formula	space group	method	c44 [GPa]
Mg7La	P4/mmm	SevenNet-l3i5 (machine-learned potential)	20.31